Calculations on the reaction C6H6* → CHCHCHCHCHCH* on Rh(100) with r2SCAN+rVV10//rev-vdW-DF2 (remark: not checked against measurements) yield a reaction energy (each species adsorbed separately) of 0.73 eV.

With RPBE//rev-vdW-DF2, we obtain for CH3CH2I(ads) → C2H5(ads) + I(ads) on Ir(111) at an I precoverage of 4.8 nm⁻² (surface cell area 1.03 nm²) (remark: not checked against measurements) a reaction energy (each species adsorbed separately) of -0.19 eV.